First-principles data

We ran ωB97M-V/C-PCM//B3LYP-D4 on the SiF3-H + CH3CO3H reaction (Si–H oxidation, aqueous) (3 more waters included explicitly, 1 mol dm⁻³ etchant, oxidation proceeds stepwise) (remark: this method missed its lab check; probably too high, as this functional overestimates saddles with a long O-O bond) and found that its G(TS2) − G(separated reactants) for H–O bond making, Si–H and O–O bond breaking and H transfer at 25 °C is 85.4 kJ/mol. When an O atom (bonded to 2 Ga and 1 Zn; 2.88 Å from the defect) at an O vacancy holding one H (charge -1; as H on metal; the missing O was bonded to 4 In; nearest metals In at 1.9 Å, In at 2.0 Å, In at 2.5 Å, In at 2.7 Å and Ga at 3.6 Å) in InGaZnO4 (amorphous, low density, 5.53 g/cm³) is calculated with LAK on r²SCAN geometries (remark: such values missed their lab check; a learned potential made the glass; metals trap two of the electrons, and in HSE06 such forms are almost never as stable as charge +1; includes a lasting rearrangement of the glass), the ¹⁷O QCC (C_Q) is 5.56 MHz. We ran HSE06 (partly with r²SCAN force constants) + T-matrix on a Ge_C center in 3C-SiC (defect charge +2, spin magnetic moment 2 μB) (remark: not checked against measurements; the defect's scattering is probably a little low; a weak resonance can come from the cell's size; leaves out scattering by the defect's spin or reorientation; rough, as its electronic state depends on the k-points) and found that its phonon-scattering resonance frequency f_res is 4.5 THz. We ran transition-state theory on r²SCAN-D4//PBE0-D3(BJ) with Lindemann falloff on the gas-phase reaction HCOOH → CO2 + H2 (remark: the same calculation in ωB97M-V missed its lab check on main-group rates) and found that its log10 of the first-order rate constant in s⁻¹ at 300 °C under 100 Pa of N2 is -11.8. When an Al atom (in C2H6Al; bonded to 2 C, and to 2 Ru of the surface) of reacted AlMe2Cl (split into C2H6Al (on Ru) and Cl (on Al and Ru)) on pristine RuAl (110) facet (surface coverage 1.00 nm⁻²) is calculated with r²SCAN ΔSCF on r²SCAN+rVV10 geometries (remark: not checked against measurements; other products may be lower), the shift in Al 2p3/2 binding energy from that of Al bonded to 2 C and Cl in gas-phase dimethylaluminum chloride (DMAC), after adding the surface's pre-adsorption work function is -3.12 eV, the initial-state part of the Al 2p3/2 shift (relative to Al bonded to 2 C and Cl in gaseous AlMe2Cl, after adding the adsorbate-free surface's work function) is 0.03 eV and the final-state (screening) part of the Al 2p3/2 shift (relative to Al bonded to 2 C and Cl in gaseous AlMe2Cl, after adding the adsorbate-free surface's work function) is -3.15 eV. When the reaction Mo(CO)6 → Mo(CO)5* + CO at a full inhibitor layer of 1,2,4-triazole (bound by triazole + OH* → C2H2N3* + H2O; 2.7 per nm²), less one molecule per cell, on amorphous Al2O3 surface bearing 7.2 OH groups per nm² (1.11 nm² slab cell, gas phase at 10 Pa) is calculated with transition-state theory on r²SCAN+rVV10 (remark: not checked against measurements; one patch of a glass that a learned potential made; the slab has a lower form; with estimated vibrations), the base-10 logarithm of the per-site net rate in s⁻¹ at 150 °C, assuming no competing reactions is -8.2, the base-10 logarithm of the per-site net rate in s⁻¹ at 250 °C, assuming no competing reactions is -6.7 and the base-10 logarithm of the per-site net rate in s⁻¹ at 350 °C, assuming no competing reactions is -5.7. We ran PW6B95-D3(BJ)//ωB97X-D3(BJ) on the gas-phase protolysis Ru(CH3)Cp(CO)2 + CH3OH → Ru(CH3O)Cp(CO)2 + CH4 (remark: the same calculation in ωB97M-V missed its lab check on activation energies) and found that its enthalpic barrier at 298 K from infinitely separated reactants along the singlet reaction path is 202.9 kJ/mol. We ran PBEsol ΔSCF on r²SCAN+rVV10 geometries on a C atom (in C9H24HfN3; bonded to 3 H and N; one of 3 alike) of the adsorbed product of the step O-H* + Hf(NEtMe)4 → O-Hf(NEtMe)3* + HNEtMe on (010) β-Ga2O3 hydroxylated to 5.8 bridging and 5.8 terminal OH/nm² (surface coverage 0.73 nm⁻²) (remark: not checked against measurements; the product may have lower forms) and found that its C 1s BE shift with respect to C attached to 3 H and one N in gas-phase tetrakis(ethylmethylamino)hafnium is -0.96 eV. When the gas-phase dissociation Pd(allyl)F → Pd(allyl) + F is calculated with r²SCAN-D4//ωB97X-D3(BJ) (remark: not checked against measurements), the bond dissociation energy at 0 K is 4.68 eV. When the reaction Ru(C6H6)(chd)* + O* → Ru(C6H6)* + cyclo[CH(O)CH2CH2CHCHCH]* on Ru(10-15) (chd: 1,3-cyclohexadiene) is calculated with r²SCAN+rVV10//rev-vdW-DF2 (remark: this method puts whole depositions too far uphill), the reaction energy E_rxn, non-interacting separate adsorbates is -0.79 eV. We ran r²SCAN+rVV10 on a full inhibitor layer of 2,2,6,6-tetramethyl-3,5-heptanedione (enol) (bound by Hthd + NH2* → C11H19O2* + NH3) on a-Si3N4 with 4.3 NH2/nm² and 4.3 NH/nm² (surface cell area 1.16 nm², 1.7 molecules nm⁻²) (remark: one patch of a glass that a learned potential made; the slab has a lower form; this layer may not form) and found that its slab highest occupied molecular orbital (HOMO) energy, E − E_vac is -4.31 eV and its conduction-band edge of the slab with respect to the vacuum level is -1.85 eV. When few-layer WS2 (N = 4) stacked as AbA–BaB–AcA–CaC (stacking listed bottom to top, anions in uppercase) is calculated with rev-vdW-DF2 with spin-orbit coupling (remark: not checked against measurements), the CBM weight on layer 1 from the bottom is 12 %, the CBM weight on layer 2 from the bottom is 52 %, the CBM weight on layer 3 from the bottom is 30 % and the CBM weight on layer 4 from the bottom is 6 %. We ran scalar-relativistic r²SCAN on an isolated H⁰–Sr⁰ atom pair (lowest-energy spin-unrestricted solution found) and found that its ⟨S^2⟩ at 0.25 Å separation is 0.75, its ⟨S^2⟩ at 0.3 Å separation is 0.75, its ⟨S^2⟩ at 0.35 Å separation is 0.75, its ⟨S^2⟩ at 0.4 Å separation is 0.75, its ⟨S^2⟩ at 0.45 Å separation is 0.76 and its ⟨S^2⟩ at 0.5 Å separation is 0.76. We ran PBEsol + Landauer transport on interstitial N at the Σ3 (112)[1-10] symmetric tilt grain boundary in L12 Al3Sc (with 0.61 solute atoms per square nanometre) (remark: the same calculation in r2SCAN missed its lab check on pure metals' clean boundaries; may not be converged) and found that its increase in resistance-area product over the clean boundary is 0.11 fΩ m², its resistance-area product is 1.85 fΩ m², its electron reflection coefficient R (mean) is 51.1 % and its Landauer conductance divided by cross-sectional area is 0.2760 ×10¹⁵ S/m². When the dissociation of Mo(NH2)Br* into MoBr* and NH2* on Mo/N-terminated β-Mo2N(001) is calculated with harmonic transition-state theory on RPBE//rev-vdW-DF2 (remark: the program warned about an electronic state), the log10 of the rate constant of the forward reaction in s⁻¹ at 200 °C is 0.4, the log10 of the rate constant of the forward reaction in s⁻¹ at 300 °C is 2.6, the log10 of the rate constant of the forward reaction in s⁻¹ at 400 °C is 4.2 and the log10(k_rev/s⁻¹) at 300 °C, per site at unit coverages is 7.1. We ran ωB97M-V//ωB97X-D3(BJ) on gaseous Co(CO)(NO)(PF3) (name: carbonyl(nitrosyl)(trifluorophosphine)cobalt) (remark: spin-contaminated) and found that its weight of Co-centered 3d orbitals in the relaxed anion's excess-electron orbital is 88 %, its weight of Co-centered 4s orbitals in the relaxed anion's excess-electron orbital is 10 % and its √⟨r²⟩ of the excess-electron orbital at the anion's equilibrium structure is 1.0 Å. We ran DLPNO-CCSD(T)/CBS//B3LYP-D4 plus ωB97M-V/SMD solvation on the reaction of H3PO4 with Si(OH)(NHSiH3)3 in aqueous solution to form SiH3(NH2) and Si(OH)(NHSiH3)2(OP(O)(OH)2) (solutes in molecular (undissociated) form, 1 M in pure water, implicit solvation only) (remark: checked against only a few measurements) and found that its Gibbs free energy change for the reaction at 25 °C is -39.6 kJ/mol. We ran LAK on r²SCAN geometries on a Zn atom (neighbours O at 1.90, 1.94, 2.02 and 2.15 Å; nearest metal Ga at 3.05 Å; 6.2 Å from the defect) at an O vacancy holding one H (charge 0; as H on metal; the missing O was bonded to 1 Ga and 3 Zn; nearest metals Zn at 1.7 Å, Zn at 2.0 Å, Ga at 2.2 Å, Zn at 2.3 Å and Ga at 3.3 Å) in a-Ga-Zn-O (cation ratio Ga:Zn = 1:1) (remark: a learned potential made the glass; this form is never the stable one in HSE06) and found that its integrated s spin density within the atom's PAW sphere is 0.004 electrons, its atomic p spin population (PAW sphere) is 0.003 electrons and its on-site d spin population (PAW sphere) is 0.002 electrons. When the reaction O-H* + MoO2Cl2 → O-MoO2Cl* + HCl at a full inhibitor layer of aniline (bound by aniline + OH* → C6H6N* + H2O; 2.3 per nm²) on hydroxylated (-111) surface of monoclinic ZrO2, with 4.5 bridging OH groups per nm² (1.33 nm² slab cell, gas phase at 10 Pa) is calculated with transition-state theory on r²SCAN+rVV10 (remark: not checked against measurements; from a constrained structure, not a true saddle; the products lie above the transition state; with estimated vibrations), the activation energy for reaction out of the adsorbed state from the Arrhenius equation at 400 °C is 1.71 eV, the log10 of the pre-exponential factor for the reaction from the adsorbed state in s⁻¹ at 400 °C is 13.2, the log10 of the first-order rate constant for reaction of the adsorbed species, in s⁻¹, at 400 °C is 0.4 and the log10 of the reaction probability at 400 °C is -2.3. When gaseous CHFBr2⁺ (doublet, rearranged, cation of: dibromofluoromethane) is calculated with ωB97X-D3(BJ), the R_C–H is 1.088 Å, the R_C–F is 1.303 Å and the minimum internuclear distance r_min(C–Br) is 1.939 Å. When Zr interstitial impurity inside a free-standing octahedral (1T) ZrS2 monolayer is calculated with dielectric-dependent range-separated hybrid r²SCAN (remark: such values missed their lab check), the transition level ε(2+/+) measured from the VBM is 1.70 eV, the transition level ε(2+/+) measured down from the CBM is 1.16 eV and the (+2/+1) charge transition level relative to the vacuum level is -5.81 eV. We ran harmonic transition-state theory on r²SCAN+rVV10//rev-vdW-DF2 on the reaction Pt(CH3)2(Cp)* → Pt(CH3)2* + (Cp)* on Si-terminated PtSi(011) (axes b < a < c) (remark: the same calculation in rev-vdW-DF2 missed its lab check on barriers; a pose with a barely broken bond is lower; the barrier may be far too high, as the path may not begin at the reactant's lowest pose) and found that its log10(k_rev/s⁻¹) at 300 °C, per site at unit coverages is 3.7. When gaseous MoI4 (name: molybdenum tetraiodide) is calculated with r²SCAN-D4//ωB97X-D3(BJ) (remark: not checked against measurements), the vertical ionization energy is 7.66 eV, the first adiabatic ionization energy is 7.78 eV and the adiabatic electron affinity is 2.80 eV. When the reaction Ru(EtCp)* + H2 → RuH(EtCp)* + H* (with that H on an atom that held the fragment) on O-bound (ethylcyclopentadienyl)ruthenium fragment from the reaction of (EtCp)2Ru with surface O-H (byproduct EtCpH) on amorphous TiO2 having 4.1 OH per nm² (surface cell area 1.46 nm²) is calculated with rev-vdW-DF2//r²SCAN+rVV10 (remark: not checked against measurements; includes a rearrangement of the surface; one patch of a glass that a learned potential made; the adsorbed molecule has a nearly broken bond), the activation energy from the adsorbed state is 0.60 eV.